orthorhombic Sc2BeGe2 in No. 71; PBE; formation energy: -0.55 eV per atom
trigonal SbAsTe3 in No. 156, temperature: 300, doping: 18; a relaxation time of 10 fs in r2SCAN; peak power factor with electrons at 300 K for 10 fs: 45.1 μW/(cm K²); peak power factor with holes at 300 K for 10 fs: 15.5 μW/(cm K²)
orthorhombic Al2O2Te in No. 36; HSE06; theoretical band gap: 1.52 eV
TbMo6As2S6 in R-3; r2SCAN (remark: 4f moments left out); net magnetic moment: 0.00 μB per atom
vacancy-ordered double perovskite Cs2PdBr6; rev-vdW-DF2; volume: 33.0 Å³ per atom
trigonal Li4Ni5Al9 in No. 164; PBEsol; formation energy: -0.50 eV per atom
NaMgP in Pnma; r2SCAN; density-of-states mass of the electrons: 0.24 mₑ; electron mass in the lightest direction: 0.24 mₑ; electron mass in the heaviest direction: 0.25 mₑ; electrons' distance to the next band at their edge: 0.40 eV; density-of-states mass of the holes: 2.24 mₑ; hole mass in the lightest direction: 0.78 mₑ
NiTe2 in Pa-3, wavelength: 250, thickness: 10; PBEsol, for the best-conducting or the mean polarisation (remark: above a zero of ε1 at 1.45 eV that is too damped to count); energy of the lowest plasmon for the best-conducting or the mean polarisation: 19.59 eV
monoclinic Ga12P10Se2S in No. 8; HSE06; net magnetic moment: 0.00 μB per atom
tetragonal Na3TlSe in No. 139; r2SCAN+rVV10, from the optical spectrum; plasma energy of the free electrons: 4.21 eV
α-Mg2GeO4; r2SCAN+rVV10; formation energy: -2.60 eV per atom
hexagonal Zr5GaSn3 in No. 193; r2SCAN; formation energy: -0.72 eV per atom
tetragonal La7Sn2Sb5 in No. 139; PBEsol; mean linear thermal expansion at 300 K in the full quasi-harmonic approximation by PBEsol: 9.7 10⁻⁶/K; share of the other modes' expansion at 300 K that stiffening modes cancel, by PBEsol: 10 %; mismatch with 8 × 10⁻⁶/K of the mean linear thermal expansion from 300 to 1000 K by PBEsol: 1.5 10⁻⁶/K
tetragonal CuGaGeTe4 in No. 82; r2SCAN+rVV10; theoretical least direct gap: 0.79 eV
Na3As-type Li3P; time-dependent LDA; main peak of electron energy loss by TDDFT: 14.2 eV
monoclinic LiY2AgS4 in No. 12; r2SCAN; electronic permittivity: 6.04; lowest optical vibration: 24 cm⁻¹; highest vibration at Γ, with the longitudinal shift: 339 cm⁻¹; frequency of Ag in step with its own copies: 46 cm⁻¹
monoclinic ZnMoO4 in No. 13; r2SCAN, of the electrons alone, at long wavelengths; birefringence: 0.230; refractive index: 2.349
rutile GeO2 in No. 136; PBE0; net magnetic moment: 0.00 μB per atom
orthorhombic CsLa2CuSe4 in No. 63; r2SCAN, of the electrons alone, at long wavelengths; refractive index: 2.483; birefringence: 0.210
orthorhombic K3Sn3BiAs2 in No. 36; r2SCAN; formation energy: -0.44 eV per atom
tetragonal KF3 in No. 127; G0W0 with spin-orbit coupling; theoretical band gap: 6.79 eV
rhombohedral Sr2Cu2Hg in No. 166; PBEsol; formation energy: -0.18 eV per atom
Rb2AgBi in Cmcm; r2SCAN; density: 5.09 g/cm³; energy above competing phases: -19 meV/atom; cohesive energy: 2.07 eV/atom
AcBO3 in R3m; r2SCAN; theoretical band gap: 4.71 eV